DFT results

* Sc6Zr2Ag (P-62m), (10-10) surface, 7.3 Å film: PBEsol surface energy 1.61 J/m2